According to r2SCAN+rVV10, the etch step CCl4(g) → CCl3 (near the surface, with no covalent bond to it) + Cl (on 1 Al), where the CCl3 is held as a cation (CCl4 breaking its C-Cl bond) on clean (0001) facet of α-Al2O3 (A = 1.37 nm² per surface cell) has an interatomic Cl-C distance in the activated complex (bond cleaved by the reaction) of 2.80 Å and a lower bound for the TS imaginary mode (magnitude) of 27 cm^-1. At the r2SCAN+rVV10 level, the etch step CH3Cl(g) → CH3 (on 3 Nb) + Cl (on 3 Nb) (CH3Cl breaking its C-Cl bond) on bare Nb(110) (1.23 nm² cell) (remark: a structure isn't fully relaxed) shows an interatomic Cl-C distance in the activated complex (bond cleaved by the reaction) of 2.11 Å and a lower bound for the TS imaginary mode (magnitude) of 83 cm^-1. According to r2SCAN+rVV10, the etch step CH3Cl(g) → CH3 (on 1 Si) + Cl (on 1 Si) (CH3Cl breaking its C-Cl bond) on bare NiSi(010), in the setting Pnma, whose b is the shortest axis (1.13 nm² cell) (remark: a structure isn't fully relaxed; the surface is metastable, as it has a lower form) has an interatomic Cl-C distance in the activated complex (bond cleaved by the reaction) of 2.27 Å and a lower bound for the TS imaginary mode (magnitude) of 404 cm^-1. According to r2SCAN+rVV10, the etch step CCl4(g) → CCl3 (near the surface, with no covalent bond to it) + Cl (on 1 Zr), where the CCl3 is held as a cation (CCl4 breaking its C-Cl bond) on m-ZrO2(-111), clean surface (A = 1.33 nm² per surface cell) has an interatomic Cl-C distance in the activated complex (bond cleaved by the reaction) of 2.85 Å and a lower bound for the TS imaginary mode (magnitude) of 50 cm^-1. At the r2SCAN+rVV10 level, the etch step CCl4(g) → CCl3 (near the surface, with no covalent bond to it) + Cl (on 1 Al) (CCl4 breaking its C-Cl bond) on clean Al(111) (A = 1.10 nm² per surface cell) shows an interatomic Cl-C distance in the activated complex (bond cleaved by the reaction) of 1.95 Å and a lower bound for the TS imaginary mode (magnitude) of 166 cm^-1. According to r2SCAN+rVV10, the etch step CH3Cl(g) → CH3 (on 1 O and 1 Sr) + Cl (on 2 Sr) (CH3Cl breaking its C-Cl bond) on bare tetragonal SrTiO3(001), SrO-ended (1.21 nm² cell) has an interatomic Cl-C distance in the activated complex (bond cleaved by the reaction) of 2.20 Å and a lower bound for the TS imaginary mode (magnitude) of 507 cm^-1. At the r2SCAN+rVV10 level, the etch step CH3Cl(g) → CH3 (on 1 O) + Cl (on 1 Ti) (CH3Cl breaking its C-Cl bond) on bare rutile TiO2(110) (1.15 nm² cell) (remark: sensitive to the slab's thickness) shows an interatomic Cl-C distance in the activated complex (bond cleaved by the reaction) of 2.36 Å and a lower bound for the TS imaginary mode (magnitude) of 592 cm^-1.